First-principles data

| Compound | Space group | System | Functional | Remark | Average mass-only phonon-defect scattering rate at 2 THz [ns⁻¹] | Average mass-only phonon-defect scattering rate at 3 THz [ns⁻¹] | Average mass-only phonon-defect scattering rate at 4 THz [ns⁻¹] | Average mass-only phonon-defect scattering rate at 6 THz [ns⁻¹] | Average mass-only phonon-defect scattering rate at 8 THz [ns⁻¹] | Average mass-only phonon-defect scattering rate at 12 THz [ns⁻¹] |
|---|---|---|---|---|---|---|---|---|---|---|
| 4H-SiC | P63mc | Sb on C's site, 4H polytype, hexagonal (h) C site, charge +1, no free-carrier scattering, 1e20 defects/cm³ | HSE06 (partly with r2SCAN force constants) + T-matrix and Boltzmann transport | the same calculation in r2SCAN missed its lab check on dopants that give free carriers; from a small supercell, whose images affect the defect strongly | 1.4 | 12 | 87 | 290 | 78 | 75 |